First-principles data

According to PBEsol+DMFT, Vac_P× in hexagonal Fe3W2P [P6_3/mmc] (36-atom cell) has a largest long-lived d-shell local moment in the paramagnetic state of 1.168 μB and a maximum equal-time d-shell moment of 2.068 μB.
At the PBEsol+DMFT level, rhombohedral NiPtSr2O6 [R-3] shows a largest long-lived d-shell local moment in the paramagnetic state of 0.241 μB and a maximum equal-time d-shell moment of 1.282 μB.
According to PBEsol+DMFT, Vac_Ti× in a sheet of MoZrTi2Te8 (24-atom cell) (remark: not the ground state) has a largest long-lived d-shell local moment in the paramagnetic state of 0.835 μB and a maximum equal-time d-shell moment of 2.021 μB.
At the PBEsol+DMFT level, orthorhombic iron disilicide shows a largest long-lived d-shell local moment in the paramagnetic state of 0.022 μB and a maximum equal-time d-shell moment of 1.553 μB.
At the PBEsol+DMFT level, tetragonal GaCo8 [I4/mmm] shows a largest long-lived d-shell local moment in the paramagnetic state of 0.701 μB, a maximum equal-time d-shell moment of 1.577 μB and a quasiparticle mass enhancement of 2.083.
According to PBEsol+DMFT, spinel manganese dioxide (remark: not the ground state) has a largest long-lived d-shell local moment in the paramagnetic state of 2.935 μB and a maximum equal-time d-shell moment of 3.143 μB.
According to PBEsol+DMFT, Ni_Pt× in tetragonal Ni2PtCo [P4/mmm] (32-atom cell) has a largest long-lived d-shell local moment in the paramagnetic state of 1.555 μB and a maximum equal-time d-shell moment of 1.873 μB.
According to PBEsol+DMFT, monoclinic PdFe3Mn2 [C2/m] has a largest long-lived d-shell local moment in the paramagnetic state of 1.451 μB, a maximum equal-time d-shell moment of 2.532 μB and a quasiparticle mass enhancement of 2.829.
At the PBEsol+DMFT level, tetragonal TaCrC2 (110) [P4/mmm] (8.6 Å film) shows a largest long-lived d-shell local moment in the paramagnetic state of 1.187 μB, a maximum equal-time d-shell moment of 2.220 μB and a quasiparticle mass enhancement of 1.890.
According to PBEsol+DMFT, hexagonal Ni3Mn [P6_3/mmc] has a largest long-lived d-shell local moment in the paramagnetic state of 3.460 μB and a maximum equal-time d-shell moment of 3.638 μB.
According to PBEsol+DMFT, monoclinic Ni5Ir [C2/m] has a largest long-lived d-shell local moment in the paramagnetic state of 0.256 μB, a maximum equal-time d-shell moment of 1.057 μB and a quasiparticle mass enhancement of 1.678.
At the PBEsol+DMFT level, the (100) surface of CrPd2Au6 [C2/m] (11.5 Å film) (remark: not the ground state) shows a largest long-lived d-shell local moment in the paramagnetic state of 4.442 μB and a maximum equal-time d-shell moment of 4.509 μB.